Computed values

compound  system  method  remark  min(apc, bpc, cpc) [Å]  bpc (apc ≤ bpc ≤ cpc) [Å]  longest pseudocubic lattice constant [Å]
Ni-doped tetragonal (P42/nmc) ZrO2 with Ni on 9.38% of cation sites and compensating vacancies on 4.69% of O sites  fully relaxed, single Zr29Ni3O61 SQS  LDA  not checked against measurements  5.011  5.043  5.050